formula, space group, system, theory, remark, result
RhSbP, "P2_1/c, No. 14", p-type carriers, r²SCAN+SOC, "The undoped crystal's own electrons and holes change the coefficient by 10 μV/K or more up to 10¹⁸ per cm³ at 600 K and up to 10¹⁹ at 900 K, and the second set's often at heavier doping and lower temperature too. Those values hang on the gap, and on giving electrons and holes the same relaxation time. r2SCAN usually makes a gap too narrow. HSE06 gives these bands a gap of 0.71 eV", Seebeck coefficient at 600 K (doping 1e+18 per cm³) 383 μV/K; Seebeck coefficient at 600 K (doping 1e+19 per cm³) 420 μV/K; Seebeck coefficient at 600 K (doping 1e+20 per cm³) 244 μV/K; Seebeck coefficient at 600 K (doping 1e+21 per cm³) 95 μV/K
NaZnSiO3(OH), P212121, electrons, HSE06+SOC, -, Seebeck coefficient at 600 K (doping 1e+18 per cm³) -482 μV/K; Seebeck coefficient at 600 K (doping 1e+19 per cm³) -287 μV/K; Seebeck coefficient at 600 K (doping 1e+20 per cm³) -115 μV/K
Ag3GeF7, "Cm, No. 8", p-type carriers, HSE06+SOC, "The holes are so heavy that they may hop rather than move in bands, which the calculation assumes", Seebeck coefficient at 600 K (doping 1e+18 per cm³) 794 μV/K; Seebeck coefficient at 600 K (doping 1e+19 per cm³) 596 μV/K; Seebeck coefficient at 600 K (doping 1e+20 per cm³) 397 μV/K; Seebeck coefficient at 600 K (doping 1e+21 per cm³) 197 μV/K
CaYBiSe4, "P2/m, No. 10", CB electrons, HSE06+SOC, -, Seebeck coefficient at 600 K (doping 1e+18 per cm³) -570 μV/K; Seebeck coefficient at 600 K (doping 1e+19 per cm³) -372 μV/K; Seebeck coefficient at 600 K (doping 1e+20 per cm³) -182 μV/K; Seebeck coefficient at 600 K (doping 1e+21 per cm³) -57 μV/K
rhombohedral scandium trifluoride, "R-3c, No. 167", CB electrons, HSE06+SOC, -, Seebeck coefficient at 600 K (doping 1e+18 per cm³) -818 μV/K; Seebeck coefficient at 600 K (doping 1e+19 per cm³) -620 μV/K; Seebeck coefficient at 600 K (doping 1e+20 per cm³) -422 μV/K; Seebeck coefficient at 600 K (doping 1e+21 per cm³) -225 μV/K
SrBi6V4O20, "P-1, No. 2", p-type carriers, r²SCAN+SOC, -, Seebeck coefficient at 600 K (doping 1e+18 per cm³) 720 μV/K; Seebeck coefficient at 600 K (doping 1e+19 per cm³) 521 μV/K; Seebeck coefficient at 600 K (doping 1e+20 per cm³) 322 μV/K; Seebeck coefficient at 600 K (doping 1e+21 per cm³) 113 μV/K
PMW (Pb2MgWO6), "Fm-3m, No. 225", CB electrons, HSE06+SOC, -, Seebeck coefficient at 600 K (doping 1e+18 per cm³) -702 μV/K; Seebeck coefficient at 600 K (doping 1e+19 per cm³) -504 μV/K; Seebeck coefficient at 600 K (doping 1e+20 per cm³) -311 μV/K; Seebeck coefficient at 600 K (doping 1e+21 per cm³) -148 μV/K
Sr2AgBi, "Fm-3m, No. 225", CB electrons, r²SCAN+SOC, "The undoped crystal's own electrons and holes change the coefficient by 10 μV/K or more up to 10¹⁹ per cm³ at 300 K, up to 10²⁰ at 600 K and up to 10²⁰ at 900 K, and the second set's often at heavier doping and lower temperature too. Those values hang on the gap, and on giving electrons and holes the same relaxation time. r2SCAN usually makes a gap too narrow. HSE06 gives these bands a gap of 0.04 eV", Seebeck coefficient at 600 K (doping 1e+18 per cm³) -36 μV/K; Seebeck coefficient at 600 K (doping 1e+19 per cm³) -71 μV/K; Seebeck coefficient at 600 K (doping 1e+20 per cm³) -189 μV/K; Seebeck coefficient at 600 K (doping 1e+21 per cm³) -90 μV/K
indium titanate (In2TiO5), "Pnma, No. 62", CB electrons, r²SCAN+SOC, -, Seebeck coefficient at 600 K (doping 1e+18 per cm³) -438 μV/K; Seebeck coefficient at 600 K (doping 1e+19 per cm³) -245 μV/K; Seebeck coefficient at 600 K (doping 1e+20 per cm³) -90 μV/K
HoB2C2, P4/mbm, electrons, HSE06, -, Seebeck coefficient at 600 K (doping 1e+18 per cm³) -9 μV/K; Seebeck coefficient at 600 K (doping 1e+19 per cm³) -9 μV/K; Seebeck coefficient at 600 K (doping 1e+20 per cm³) -9 μV/K; Seebeck coefficient at 600 K (doping 1e+21 per cm³) -8 μV/K
AgBi4F13, "I-4, No. 82", CB electrons, r²SCAN+SOC, "The electrons are so heavy that they may hop rather than move in bands, which the calculation assumes", Seebeck coefficient at 600 K (doping 1e+18 per cm³) -793 μV/K; Seebeck coefficient at 600 K (doping 1e+19 per cm³) -594 μV/K; Seebeck coefficient at 600 K (doping 1e+20 per cm³) -395 μV/K; Seebeck coefficient at 600 K (doping 1e+21 per cm³) -193 μV/K
Be2SnSiP4, "I-4, No. 82", p-type carriers, r²SCAN+SOC, -, Seebeck coefficient at 600 K (doping 1e+18 per cm³) 578 μV/K; Seebeck coefficient at 600 K (doping 1e+19 per cm³) 382 μV/K; Seebeck coefficient at 600 K (doping 1e+20 per cm³) 203 μV/K; Seebeck coefficient at 600 K (doping 1e+21 per cm³) 85 μV/K
SrSb2, "P2_1/m, No. 11", CB electrons, r²SCAN+SOC, "The undoped crystal's own electrons and holes change the coefficient by 10 μV/K or more up to 10¹⁹ per cm³ at 300 K, up to 10²⁰ at 600 K and up to 10²⁰ at 900 K, and the second set's often at heavier doping and lower temperature too. Those values hang on the gap, and on giving electrons and holes the same relaxation time. r2SCAN usually makes a gap too narrow. HSE06 gives these bands a gap of 0.07 eV", Seebeck coefficient at 600 K (doping 1e+18 per cm³) -40 μV/K; Seebeck coefficient at 600 K (doping 1e+19 per cm³) -62 μV/K; Seebeck coefficient at 600 K (doping 1e+20 per cm³) -183 μV/K; Seebeck coefficient at 600 K (doping 1e+21 per cm³) -108 μV/K
CaPtGe2, Immm, holes, r²SCAN+SOC, "The undoped crystal's own electrons and holes change the coefficient by 10 μV/K or more up to 10²¹ per cm³ at 300 K, up to 10²¹ at 600 K and up to 10²¹ at 900 K, and the second set's often at heavier doping and lower temperature too. Those values, of which some even have their sign reversed, hang on the overlap, and on giving electrons and holes the same relaxation time. HSE06 gives these bands no gap", Seebeck coefficient at 600 K (doping 1e+18 per cm³) -11 μV/K; Seebeck coefficient at 600 K (doping 1e+19 per cm³) -11 μV/K; Seebeck coefficient at 600 K (doping 1e+20 per cm³) -11 μV/K; Seebeck coefficient at 600 K (doping 1e+21 per cm³) -14 μV/K
AgAlTeSe, "Cc, No. 9", CB electrons, r²SCAN+SOC, -, Seebeck coefficient at 600 K (doping 1e+18 per cm³) -344 μV/K; Seebeck coefficient at 600 K (doping 1e+19 per cm³) -162 μV/K; Seebeck coefficient at 600 K (doping 1e+20 per cm³) -51 μV/K
RuSbP, "Pmn2_1, No. 31", CB electrons, HSE06+SOC, -, Seebeck coefficient at 600 K (doping 1e+18 per cm³) -537 μV/K; Seebeck coefficient at 600 K (doping 1e+19 per cm³) -401 μV/K; Seebeck coefficient at 600 K (doping 1e+20 per cm³) -217 μV/K; Seebeck coefficient at 600 K (doping 1e+21 per cm³) -78 μV/K
RbErS2, R-3m, holes, r²SCAN+SOC, -, Seebeck coefficient at 600 K (doping 1e+18 per cm³) 633 μV/K; Seebeck coefficient at 600 K (doping 1e+19 per cm³) 436 μV/K; Seebeck coefficient at 600 K (doping 1e+20 per cm³) 250 μV/K; Seebeck coefficient at 600 K (doping 1e+21 per cm³) 101 μV/K
C12H18BaN8O10, "C2, No. 5", CB electrons, r²SCAN+SOC, "The electrons are so heavy that they may hop rather than move in bands, which the calculation assumes", Seebeck coefficient at 600 K (doping 1e+18 per cm³) -765 μV/K; Seebeck coefficient at 600 K (doping 1e+19 per cm³) -567 μV/K; Seebeck coefficient at 600 K (doping 1e+20 per cm³) -368 μV/K; Seebeck coefficient at 600 K (doping 1e+21 per cm³) -165 μV/K
Nb2NiRuSn2, "I-42d, No. 122", CB electrons, HSE06+SOC, -, Seebeck coefficient at 600 K (doping 1e+18 per cm³) -525 μV/K; Seebeck coefficient at 600 K (doping 1e+19 per cm³) -391 μV/K; Seebeck coefficient at 600 K (doping 1e+20 per cm³) -204 μV/K; Seebeck coefficient at 600 K (doping 1e+21 per cm³) -69 μV/K
Ba3YIrO6, R-3c, holes, HSE06+SOC, "The holes are so heavy that they may hop rather than move in bands, which the calculation assumes", Seebeck coefficient at 600 K (doping 1e+18 per cm³) 782 μV/K; Seebeck coefficient at 600 K (doping 1e+19 per cm³) 584 μV/K; Seebeck coefficient at 600 K (doping 1e+20 per cm³) 384 μV/K; Seebeck coefficient at 600 K (doping 1e+21 per cm³) 180 μV/K
BaSi4O9, P321, holes, r²SCAN+SOC, -, Seebeck coefficient at 600 K (doping 1e+18 per cm³) 740 μV/K; Seebeck coefficient at 600 K (doping 1e+19 per cm³) 542 μV/K; Seebeck coefficient at 600 K (doping 1e+20 per cm³) 344 μV/K; Seebeck coefficient at 600 K (doping 1e+21 per cm³) 152 μV/K
tantalum(V) oxide (Ta2O5), "Pbam, No. 55", CB electrons, HSE06+SOC, -, Seebeck coefficient at 600 K (doping 1e+18 per cm³) -612 μV/K; Seebeck coefficient at 600 K (doping 1e+19 per cm³) -415 μV/K; Seebeck coefficient at 600 K (doping 1e+20 per cm³) -228 μV/K; Seebeck coefficient at 600 K (doping 1e+21 per cm³) -93 μV/K
wurtzite MgSe, P63mc, electrons, HSE06+SOC, -, Seebeck coefficient at 600 K (doping 1e+18 per cm³) -383 μV/K; Seebeck coefficient at 600 K (doping 1e+19 per cm³) -195 μV/K; Seebeck coefficient at 600 K (doping 1e+20 per cm³) -61 μV/K
Cu2HgSiTe3Se, "Cm, No. 8", p-type carriers, HSE06+SOC, -, Seebeck coefficient at 600 K (doping 1e+18 per cm³) 490 μV/K; Seebeck coefficient at 600 K (doping 1e+19 per cm³) 305 μV/K; Seebeck coefficient at 600 K (doping 1e+20 per cm³) 158 μV/K; Seebeck coefficient at 600 K (doping 1e+21 per cm³) 72 μV/K